Si-rich a-SiN:H with 13 at.% H (Si52N56H16 model), reaction Si-Si + NH3 → Si-NH2 + H-Si of one molecule with one Si-Si bond, at a 2.34 Å bond chosen as representative, where the Si under attack is bound to 3 N and 1 Si and the departing Si to 2 N and 2 Si, the latter's back bonds at 98°, 118° and 121° to the bond; transition-state theory on r2SCAN+rVV10 (remark: not checked against measurements; the glass is a bond-switching model; other bonds change too; may be several orders of magnitude too high; leaves out any barrier to the bond's final parting; no tunnelling or back reaction); decadic logarithm of the rate in s⁻¹, normalised per bond, with the dissolved molecules in equilibrium with 1 bar of gas at 25 °C -34.6
hydrogenated amorphous silicon, with 10% H (modelled as H12Si108), reaction Si-H + NH3 → Si-NH2 + H2 of one molecule with one Si-H bond, at one 1.5 Å bond picked for a low transition state, with the attacked Si bonded to H at 1.50, Si at 2.35, Si at 2.36 and Si at 2.38 Å, and the leaving H to 1 Si; transition-state theory on r2SCAN+rVV10 (remark: not checked against measurements; a learned potential made the glass; other bonds change too; some cells of the glass have a lower form; the highest of 2 saddles; rough, as the saddle's unstable mode wasn't resolved; no tunnelling or back reaction); decadic logarithm of the rate in s⁻¹, normalised per bond, with the dissolved molecules in equilibrium with 1 bar of gas at 400 °C -2.5; decadic logarithm of the rate in s⁻¹, normalised per bond, with the dissolved molecules in equilibrium with 1 bar of gas at 900 °C 0.9
TiSi2O6 in the amorphous state, reaction Si-O + NH3 → Si-NH2 + H-O of one molecule with one Si-O bond, one bond chosen as representative, 1.61 Å long, coordination 4 O at the attacked Si and 2 Si at the leaving O, angle at that O 134°; transition-state theory on r2SCAN+rVV10 (remark: not checked against measurements; a learned potential made the glass; other bonds change too; the search is unsure in glasses with a metal; the attacked bond doesn't fully break; counted from a lower form of the glass; no tunnelling or back reaction); decadic logarithm of the rate in s⁻¹, normalised per bond, with the dissolved molecules in equilibrium with 1 bar of gas at 400 °C -9.0; decadic logarithm of the rate in s⁻¹, normalised per bond, with the dissolved molecules in equilibrium with 1 bar of gas at 900 °C -3.0
SnO2 in the amorphous state, reaction Sn-O + NH3 → Sn-NH2 + H-O of one molecule with one Sn-O bond, one bond chosen for a low-lying TS, d(Sn–O) = 2.05 Å, ∠Sn–O–Sn = 106° and 126° from this bond, 5 O on the attacked Sn, 3 Sn on the leaving O; transition-state theory on r2SCAN+rVV10 (remark: not checked against measurements; a learned potential made the glass; other bonds change too; the search is unsure in glasses with a metal; the attacked bond doesn't fully break; no tunnelling or back reaction); decadic logarithm of the rate in s⁻¹, normalised per bond, with the dissolved molecules in equilibrium with 1 bar of gas at 400 °C 3.2; decadic logarithm of the rate in s⁻¹, normalised per bond, with the dissolved molecules in equilibrium with 1 bar of gas at 900 °C 3.8
InGaZnO4 in the amorphous state, reaction Ga-O + CH3OH → Ga-OCH3 + H-O of one molecule with one Ga-O bond, for one 1.91 Å Ga–O bond chosen for a low-energy transition state, attacked Ga bonded to 5 O, leaving O bonded to 2 Ga and 1 In at 104° and 105° to that bond; transition-state theory on r2SCAN+rVV10 (remark: not checked against measurements; a learned potential made the glass; other bonds change too; may be several orders of magnitude too high; the search is unsure in glasses with a metal; rough, as the saddle's unstable mode wasn't resolved; no tunnelling or back reaction); decadic logarithm of the rate in s⁻¹, normalised per bond, with the dissolved molecules in equilibrium with 1 bar of gas at 25 °C -7.2